{"formula": "the reaction O2* → 2 O* on Rh(111) precovered with 2.5 Me-amd per nm²", "case": "1.57 nm² cell, Me-amd: N,N'-dimethylacetamidinate", "xc": "rev-vdW-DF2", "remark": "this method missed its lab check on clean surfaces' barriers; any barrier to entering the layer is left out", "transition-state energy relative to the gas-phase reactant [eV]": -1.93}
{"formula": "decomposition of adsorbed HCOOH to adsorbed HCO and adsorbed OH on Ru(0001) with 5.9 preadsorbed Cl atoms per nm²", "case": "A = 1.02 nm²", "xc": "optB88-vdW//rev-vdW-DF2", "remark": "the same calculation in rev-vdW-DF2 missed its lab check on clean surfaces' barriers; the barrier may be too high, as the path starts above the reactants' lowest state; any barrier to entering the layer is left out", "transition-state energy relative to the gas-phase reactant [eV]": -0.05}
{"formula": "the reaction (CH3)2NNH2* → N(CH3)2* + NH2* on Mo(110) precovered with 2.9 (CH3)3CN per nm²", "case": "1.75 nm² cell", "xc": "optB88-vdW//rev-vdW-DF2", "remark": "the same calculation in rev-vdW-DF2 missed its lab check on clean surfaces' barriers; any barrier to entering the layer is left out", "transition-state energy relative to the gas-phase reactant [eV]": -0.27}